DFT results

HfSi on GaSb(110) | r2SCAN with HSE06 band edges (remark: this method failed a lab check: a barrier's change between two contacts on one III–V crystal; this method failed a lab check: a barrier's change between two nitrides or other such compounds on Si or Ge) | Ec − EF at the interface 0.31 eV | EF − Ev at the interface 0.22 eV
LaIr₂ contact to GaN(0001) | r2SCAN with HSE06 band edges (remark: this method failed its lab check) | Ec − EF at the interface 0.34 eV | EF − Ev at the interface 2.81 eV
trigonal TiS₂(0001) grown on cubic TbNiSb(110) | r2SCAN+rVV10 with HSE06 band edges (remark: 4f levels left out) | VBM of TiS₂ relative to TbNiSb -0.15 eV | CBM of TiS₂ relative to TbNiSb 0.01 eV
RhTe₂/1L ZrSe₂ contact | r2SCAN+rVV10 with HSE06 band edges (remark: this method failed a lab check: a barrier's change between two contacts, against spectra) | Ec − EF at the interface 0.27 eV | EF − Ev at the interface 0.773 eV
phosphorus replacing germanium or silicon at the interface of NiSi₀.₅Ge₀.₅(010) on Si₀.₅Ge₀.₅(001), areal density 1.62 × 10¹⁴ cm⁻² | HSE06 hybrid DFT (remark: an idealized interface; the same calculation in r2SCAN failed its lab check) | change in n-type Schottky barrier height (doped − undoped) -0.02 eV
F-43m ZnSe(100) on P21/m HfSe3(001) | r2SCAN+rVV10 with HSE06 band edges | VBM of ZnSe relative to HfSe₃ 0.48 eV | CBM of ZnSe relative to HfSe₃ 2.00 eV
Ti₃Au contact to H-terminated diamond(100) | r2SCAN meta-GGA | specific interfacial energy 2.24 J/m^2
amorphous SiO₂/largely crystalline HfO₂ with a mixed oxide layer of 75% Be and 25% Tb | r2SCAN meta-GGA (remark: a learned potential made the glass) | Vth change -0.131 V | additional thickness 1.503 angstrom | (E − E_crystalline oxide) per cation 0.321 eV